- W (110), bare, reaction [C2H6N]* + WF6 → F* + [C2H6N]WF5 at a full inhibitor layer of bis(dimethylamino)dimethylsilane (bound by SiMe2(NMe2)2 → SiC4H12N* + C2H6N*; 1.3 per nm²), 1.48 nm² supercell: optB88-vdW//r2SCAN+rVV10 (remark: not checked against measurements; a lower path may exist; an unconfirmed saddle; other bonds change too) transition-state energy (relative to the separated reactants) -0.31 eV, activation barrier (from the adsorbed state) 0.30 eV
- amorphous HfO2 with 6.7 OH per nm², reaction O-H* + Hf(NMe2)4 → O-Hf(NMe2)3* + HNMe2 (Hf(NMe2)4 = tetrakis(dimethylamido)hafnium) at a full inhibitor layer of isopropanol (bound by iPrOH + OH* → C3H7O* + H2O; 5.0 per nm²), less one molecule per cell,, 1.19 nm² cell: r2SCAN+rVV10 (remark: not checked against measurements; one patch of a glass that a learned potential made) transition-state energy (relative to the separated reactants) 1.68 eV, activation barrier (from the adsorbed state) 2.40 eV, shift of the transition-state energy by the inhibitor (inhibited less uninhibited surface, each at its best site) 3.73 eV, reaction energy (from the separated reactants to the adsorbed products) 0.97 eV, reaction energy (from the separated reactants to the separated products) 0.87 eV
- bare Cu(111), reaction [C6H6N]* + AlEt3 → Et* + [C6H6N]AlEt2 (AlEt3 = triethylaluminium) at a full inhibitor layer of aniline (bound by aniline → C6H6N* + ½ H2; 5.4 per nm²), less one molecule per cell,, 1.48 nm² cell: r2SCAN+rVV10 (remark: not checked against measurements; a lower path may exist; from a constrained structure, not a true saddle) transition-state energy (relative to the separated reactants) 1.79 eV, activation barrier (from the adsorbed state) 2.51 eV
- TiN (100), bare, reaction Mo(CO)6 → Mo(CO)5* + CO* at a full inhibitor layer of CF3COOH (bound by CF3COOH → C2O2F3* + ½ H2; 5.6 per nm²), less one molecule per cell,, 1.78 nm² supercell: r2SCAN+rVV10 (remark: not checked against measurements; from a constrained structure, not a true saddle) transition-state energy (relative to the separated reactants) 0.07 eV, activation barrier (from the adsorbed state) 0.82 eV, shift of the transition-state energy by the inhibitor (inhibited less uninhibited surface, each at its best site) 1.15 eV
- amorphous SiO2 with 4.1 OH per nm², reaction O-H* + Hf(NMe2)4 → O-Hf(NMe2)3* + HNMe2 (Hf(NMe2)4 = tetrakis(dimethylamido)hafnium) at a full inhibitor layer of octylphosphonic acid (bound by OctPO3H2 + OH* → PC8H18O3* + H2O; 4.1 per nm²), less one molecule per cell,, 1.45 nm² cell: r2SCAN+rVV10 (remark: not checked against measurements; an unconfirmed saddle; one patch of a glass that a learned potential made; the reference layer relaxed to a lower form; the slab has a lower form) transition-state energy (relative to the separated reactants) 0.33 eV, activation barrier (from the adsorbed state) 1.18 eV
- Ru (0001), bare, reaction Ru(EtCp)2 → C14H17Ru* + H* (by C-H scission; Ru(EtCp)2 = bis(ethylcyclopentadienyl)ruthenium) at a full inhibitor layer of benzenethiol (bound by PhSH → C6H5S* + ½ H2; 1.9 per nm²), 1.57 nm² supercell: r2SCAN+rVV10 (remark: not checked against measurements; the inhibitors move aside, over an unknown barrier) transition-state energy (relative to the separated reactants) 0.41 eV, activation barrier (from the adsorbed state) 1.21 eV, shift of the transition-state energy by the inhibitor (inhibited less uninhibited surface, each at its best site) 2.70 eV, reaction energy (from the separated reactants to the adsorbed products) 0.16 eV